r2SCAN+U gives FeNpO4 (space group P21/c) a magnetic moment of 0.00 μB/atom.
r2SCAN+rVV10 predicts that Rb2NbPdS4 (space group Fddd) has a magnetic moment of 0.00 μB/atom.